First-principles data

[r2SCAN meta-GGA] Ca4AgAuN2 (C2/m), 2 + 2 superlattice: average distance from Ag to its 2 nearest neighbors = 2.810 Å, average distance from Au to its 2 nearest neighbors = 2.860 Å